Calculated properties

| Formula | Symmetry | Method | Result |
|---|---|---|---|
| Li3SrVN3 | R-3 | r2SCAN | V–N nearest-neighbor distance 1.78 Å; Li–N nearest-neighbor distance 2.05 Å; Sr–N nearest-neighbor distance 2.65 Å |
| Ce4CS3 | P2/c | r2SCAN | Ce–C nearest-neighbor distance 2.63 Å; Ce–S nearest-neighbor distance 2.84 Å |
| Tl2HfBr4F2 | C2/m | r2SCAN+rVV10 | Hf–F nearest-neighbor distance 1.96 Å; Hf–Br nearest-neighbor distance 2.63 Å; Tl–F nearest-neighbor distance 2.89 Å |
| La8Te | P-62m | r2SCAN | La–Te nearest-neighbor distance 3.29 Å; La–La nearest-neighbor distance 3.62 Å |
| BaIrCuGa | R3m | r2SCAN | Ir–Ga nearest-neighbor distance 2.52 Å; Cu–Ga nearest-neighbor distance 2.56 Å; Ba–Cu nearest-neighbor distance 3.06 Å |
| KNbI6 | F-43m | r2SCAN+rVV10 | Nb–I nearest-neighbor distance 2.76 Å; K–I nearest-neighbor distance 3.98 Å |
| Ba2GdInS5 | Cmc21 | r2SCAN+rVV10 | In–S nearest-neighbor distance 2.40 Å; Gd–S nearest-neighbor distance 2.66 Å; Ba–S nearest-neighbor distance 3.14 Å |
| C12H12FN5O3 | P-1 | r2SCAN+rVV10 | C–C nearest-neighbor distance 1.38 Å |
| Pd7In | Fm-3m | r2SCAN | Pd–In nearest-neighbor distance 2.79 Å; Pd–Pd nearest-neighbor distance 2.79 Å |
| SrNiRu2O8 | C2/m | r2SCAN+U | Ru–O nearest-neighbor distance 1.75 Å; Ni–O nearest-neighbor distance 1.98 Å; Sr–O nearest-neighbor distance 2.54 Å |
| Ra2AmSnO6 | Fm-3m | r2SCAN | Sn–O nearest-neighbor distance 2.09 Å; Am–O nearest-neighbor distance 2.22 Å; Ra–O nearest-neighbor distance 3.04 Å |
| La2(CN2)NBr | Cmmm | r2SCAN | C–N nearest-neighbor distance 1.23 Å; La–N nearest-neighbor distance 2.35 Å; La–Br nearest-neighbor distance 3.24 Å |
| Sc6Sb3AsSe2 | C2/m | r2SCAN | Sc–As nearest-neighbor distance 2.74 Å; Sc–Se nearest-neighbor distance 2.80 Å; Sc–Sb nearest-neighbor distance 2.88 Å |
| ZrTaAl4 | F-43m | r2SCAN | Al–Al nearest-neighbor distance 2.59 Å; Ta–Al nearest-neighbor distance 3.04 Å; Zr–Al nearest-neighbor distance 3.05 Å |
| RhAl4Ge | I4_1/amd | r2SCAN | Rh–Al nearest-neighbor distance 2.50 Å; Al–Ge nearest-neighbor distance 2.65 Å |
| Cs3Pr2TbTe6 | C2/m | r2SCAN+rVV10 | Tb–Te nearest-neighbor distance 3.12 Å; Pr–Te nearest-neighbor distance 3.21 Å; Cs–Te nearest-neighbor distance 3.77 Å |